{"formula": "Ag₈AuLa₁₀Zn", "sg": "I4/mmm, no. 139", "xc": "BEEF-vdW", "electronic DOS in a window of about ±0.4 eV centered on the Fermi energy [states/eV per atom]": 1.179}
{"formula": "AsB₂Bi", "sg": "R3m, no. 160", "case": "-1% uniaxial strain along [11-20]", "xc": "DFT-LDA", "calculated band gap [eV]": 0.2}
{"formula": "Cs₂F₆LiRh", "sg": "P3̄m1, no. 164", "case": "+2% uniaxial strain along [11-20], other dimensions held", "xc": "GGA-PBEsol", "energy relative to the unstrained structure [meV atom⁻¹]": 0.871, "uniaxial stress (+ tensile, − compressive) [GPa]": 0.818}
{"formula": "ordered In₀.₂₅Al₀.₇₅As₀.₂₅Sb₀.₇₅", "sg": "P3m1, no. 156", "xc": "GGA-PBEsol", "remark": "doubtful: the gap is so narrow that the bands may be inverted", "harmonic mean of the directional hole effective masses [m_e]": 0.130}
{"formula": "C₈H₆S₂", "sg": "P2₁/c, no. 14", "xc": "r²SCAN+D3(BJ)", "remark": "without LO-TO splitting", "highest optical phonon frequency at Γ [1/cm]": 3246}
{"formula": "DyAuPb", "sg": "F-43m", "xc": "PBEsol+U", "electronic DOS in a window of about ±0.2 eV centered on the Fermi energy [states/eV per atom]": 2.645, "mean Fermi velocity ⟨v_F⟩ [10⁵ m/s]": 0.476, "spin polarization ratio near the Fermi energy [%]": -94.18, "maximum site-projected spin moment [Bohr magnetons]": 4.779}
{"formula": "AgCuLa₂O₈Sr₂", "sg": "Amm2, no. 38", "xc": "BEEF-vdW", "remark": "doubtful: it includes the strain energy of another functional's geometry", "E_form [eV/atom]": -2.2}
{"formula": "CoAg2Cu", "sg": "P4/mmm", "case": "on the lattice of CoPt2Cu", "xc": "rSCAN", "remark": "doubtful", "mean Fermi velocity ⟨v_F⟩ [10⁵ m/s]": 5.050}
{"formula": "Ba2Zn2GeSn", "sg": "P-6m2", "case": "-1.5% uniaxial strain along [0001]", "xc": "HSE", "electronic DOS in a window of about ±0.2 eV centered on the Fermi energy [states/eV per atom]": 0.137}
{"formula": "C2H6Zn", "sg": "P21/c", "xc": "mBEEF", "average electron effective mass [m_e]": 0.66}
{"formula": "Fe₂O₅SrY", "sg": "P4/mmm, no. 123", "xc": "PET-OMat-S (machine-learned potential)", "lowest optical-branch frequency at the BZ center (negative for an imaginary mode) [1/cm]": 17.40}
{"formula": "NiPdSe₂", "sg": "Pnnm, no. 58", "xc": "MS-B86bl", "E_form [eV/atom]": -0.2}
{"formula": "AuIr₃Y₄", "sg": "P4/mmm, no. 123", "case": "at 1.5 GPa", "xc": "PET-OMat-S (machine-learned potential)", "volume [Å³ per atom]": 21}
{"formula": "Ba6Ni5O15", "sg": "R32", "case": "at 3 GPa", "xc": "GGA-PBEsol", "net magnetization [μB per atom]": 0.1}
{"formula": "C₂H₆Mg", "sg": "P2₁/c, no. 14", "xc": "rVV10", "harmonic mean of the directional hole effective masses [m_e]": 1.935}
{"formula": "Cu2ZnCdGa2S6", "sg": "P1", "xc": "r²SCAN", "average electron effective mass [m_e]": 0.16}
{"formula": "Au₅Ti₃", "sg": "P4/mmm, no. 123", "case": "+2.25% shear strain between [001] and [100]", "xc": "GGA-PBEsol", "energy relative to the unstrained structure [meV atom⁻¹]": 1.911, "shear stress σ_s [GPa]": 1.634}
{"formula": "strontium pyrotantalate", "sg": "C2/m, no. 12", "xc": "G0W0+BSE", "binding energy of the first direct exciton [eV]": 1.846, "lowest bright exciton energy [eV]": 5.114, "n at 589 nm including e–h interaction": 1.811}
{"formula": "AlFe₂Ta", "sg": "P4/mmm, no. 123", "xc": "PET-OMat-S (machine-learned potential)", "elastic constant C44 [GPa]": 94.88, "isotropic Poisson ratio (VRH)": 0.277, "longitudinal wave velocity of the polycrystalline aggregate [km/s]": 5.874, "aggregate shear-wave velocity V_S [km/s]": 3.262, "θ_D from elastic constants [K]": 459.5}
{"formula": "ordered MgGe₀.₅Si₀.₅O₃", "sg": "Cc, no. 9", "case": "+1.2% uniaxial strain along [001]", "xc": "r²SCAN", "energy relative to the unstrained structure [meV atom⁻¹]": 0.901, "uniaxial stress (+ tensile, − compressive) [GPa]": 2.558}
{"formula": "PdCu2Al3", "sg": "P4/mmm", "case": "-1.6% biaxial strain in the (001) plane", "xc": "GGA-PBEsol", "remark": "doubtful", "energy relative to the unstrained structure [meV atom⁻¹]": 1.960}
{"formula": "RhSi₅U", "sg": "P4/mmm, no. 123", "xc": "GGA-PBEsol", "volume [Å³ per atom]": 16}
{"formula": "Ir₃Ru", "sg": "Pm3̄m, no. 221", "xc": "GGA-PBEsol", "isotropic Poisson ratio (VRH)": 0.229, "longitudinal wave velocity of the polycrystalline aggregate [km/s]": 5.952, "aggregate shear-wave velocity V_S [km/s]": 3.530, "θ_D from elastic constants [K]": 484.2}
{"formula": "Cs₃MnO₄", "sg": "I4̄2m, no. 121", "xc": "PBEsol+U", "remark": "doubtful", "harmonic mean of the directional hole effective masses [m_e]": 2.984}